Simulation summary

Crystal	Symmetry	Method	Remark	Highest optical phonon frequency at Γ [cm-1]
Ta<sub>2</sub>Al	No. 194	r2SCAN meta-GGA	without LO-TO splitting	363